RPBE on rescaled rev-vdW-DF2 geometries predicts that subsurface N (interstitial) at stepped Mo(321) (1.8 N atoms/nm², most stable site 2.15 to 4.3 Å deep) (remark: the same calculation in rev-vdW-DF2 missed its lab check on pure metals) has a formation energy of absorbed N from gas-phase NH3 with 3/2 H2(g) as by-product (negative means exothermic) of 1.65 eV and an E_rel with respect to N_ads of 1.98 eV.